Compound  Space group  Case  Method  Volume per atom [Å3/atom]
Ta₅Ti₃C₄  P3m1, #156  (0001) in-plane biaxial strain of -2%  DFT (r2SCAN)  13.1